TASK run on a Ga vacancy near the interface of Al2O3 on GaN(0001), 0.8 Å into the GaN from interface 1, the Ga face, (0001), of GaN against Al2O3, at a site bonded to 3 N + 1 O (remark: one site in one model; one charge is only metastable; the defect moves or rebonds away from this site; includes a wider rearrangement of the stack; not converged with the cell's size; the same calculation in HSE06 missed its lab check) finished: transition level above valence band of GaN (+4/+3) = -0.43 eV
TASK run on near-interface Ga dangling bond with three N back-bonds at SiO2/GaN(1-100), located in GaN, interface 1 at a distance of 0.6 Å (remark: one site in one model; one charge is only metastable; the same calculation in HSE06 failed its lab check on Si and SiC) finished: transition level above valence band of GaN (0/-1) = 3.61 eV